ScCo3SiC (P6/mmm) / r2SCAN, harmonic / lowest optical phonon at Γ (negative if imaginary) by r2SCAN: 127 cm⁻¹ / highest phonon at Γ without the LO shift by r2SCAN: 709 cm⁻¹ / lowest phonon among the waves that double the cell (negative if imaginary) by r2SCAN: 75 cm⁻¹ / most imaginary phonon (negative, or 0 if there is none) by r2SCAN: 0 cm⁻¹ / top of the phonon spectrum by r2SCAN: 709 cm⁻¹ / mean phonon frequency by r2SCAN: 303 cm⁻¹
CaB2C6 (Cmmm) / r2SCAN, harmonic / lowest optical phonon at Γ (negative if imaginary) by r2SCAN: 131 cm⁻¹ / highest phonon at Γ without the LO shift by r2SCAN: 1397 cm⁻¹ / lowest phonon among the waves that double the cell (negative if imaginary) by r2SCAN: 76 cm⁻¹ / most imaginary phonon (negative, or 0 if there is none) by r2SCAN: 0 cm⁻¹ / top of the phonon spectrum by r2SCAN: 1451 cm⁻¹ / mean phonon frequency by r2SCAN: 767 cm⁻¹
MgSn2O5 (C2/c) / r2SCAN, harmonic / lowest optical phonon at Γ (negative if imaginary) by r2SCAN: 121 cm⁻¹ / highest phonon at Γ without the LO shift by r2SCAN: 725 cm⁻¹ / lowest phonon among the waves that double the cell (negative if imaginary) by r2SCAN: 67 cm⁻¹ / most imaginary phonon (negative, or 0 if there is none) by r2SCAN: 0 cm⁻¹ / top of the phonon spectrum by r2SCAN: 783 cm⁻¹ / mean phonon frequency by r2SCAN: 379 cm⁻¹
Sc2Pt5Al (Pbam) / r2SCAN, harmonic / lowest optical phonon at Γ (negative if imaginary) by r2SCAN: 49 cm⁻¹ / highest phonon at Γ without the LO shift by r2SCAN: 328 cm⁻¹ / lowest phonon among the waves that double the cell (negative if imaginary) by r2SCAN: 22 cm⁻¹ / most imaginary phonon (negative, or 0 if there is none) by r2SCAN: 0 cm⁻¹ / top of the phonon spectrum by r2SCAN: 346 cm⁻¹ / mean phonon frequency by r2SCAN: 157 cm⁻¹
SrThIr4 (F-43m) / r2SCAN, harmonic / lowest optical phonon at Γ (negative if imaginary) by r2SCAN: 67 cm⁻¹ / highest phonon at Γ without the LO shift by r2SCAN: 198 cm⁻¹ / lowest phonon among the waves that double the cell (negative if imaginary) by r2SCAN: 57 cm⁻¹ / most imaginary phonon (negative, or 0 if there is none) by r2SCAN: 0 cm⁻¹ / top of the phonon spectrum by r2SCAN: 198 cm⁻¹ / mean phonon frequency by r2SCAN: 113 cm⁻¹
MgAl2SiN4 (Pmn2_1) / r2SCAN, harmonic / lowest optical phonon at Γ (negative if imaginary) by r2SCAN: 230 cm⁻¹ / highest phonon at Γ without the LO shift by r2SCAN: 889 cm⁻¹ / lowest phonon among the waves that double the cell (negative if imaginary) by r2SCAN: 161 cm⁻¹ / most imaginary phonon (negative, or 0 if there is none) by r2SCAN: 0 cm⁻¹ / top of the phonon spectrum by r2SCAN: 983 cm⁻¹ / mean phonon frequency by r2SCAN: 532 cm⁻¹
Sc4SiS2 (Cmcm) / r2SCAN, harmonic / lowest optical phonon at Γ (negative if imaginary) by r2SCAN: -62 cm⁻¹ / highest phonon at Γ without the LO shift by r2SCAN: 390 cm⁻¹ / lowest phonon among the waves that double the cell (negative if imaginary) by r2SCAN: -68 cm⁻¹ / most imaginary phonon (negative, or 0 if there is none) by r2SCAN: -68 cm⁻¹ / top of the phonon spectrum by r2SCAN: 391 cm⁻¹
NbAu (Pmmn) / r2SCAN, harmonic / lowest optical phonon at Γ (negative if imaginary) by r2SCAN: 96 cm⁻¹ / highest phonon at Γ without the LO shift by r2SCAN: 225 cm⁻¹ / lowest phonon among the waves that double the cell (negative if imaginary) by r2SCAN: 40 cm⁻¹ / most imaginary phonon (negative, or 0 if there is none) by r2SCAN: 0 cm⁻¹ / top of the phonon spectrum by r2SCAN: 228 cm⁻¹ / mean phonon frequency by r2SCAN: 131 cm⁻¹